Simulation summary

- Gd-Pd-Pb compound GdPd<sub>2</sub>Pb (#225): r2SCAN (remark: the crystal is unstable) ΔE for Gd(s) release 1.47 eV per atom